Calculated properties

Calculations on Sn6SiO8 (F-43m) with r2SCAN+rVV10 yield a calculated band-gap energy of 1.6 eV.